[DFT-r2SCAN] a-InGaZnO4, 12 O atoms (those within 4 Å of the defect) at interstitial H (charge -1; as H on metal; nearest metals Zn at 1.7 Å, Ga at 1.8 Å, Zn at 2.7 Å, Ga at 2.9 Å and Zn at 3.0 Å) (remark: not checked against measurements; a learned potential made the glass; usually not the lowest form at this charge; without the cell's charged background, about 0.2 eV higher per unit of positive charge): mean initial-state O 1s binding-energy shift (relative to the same atoms without the defect) = -0.19 eV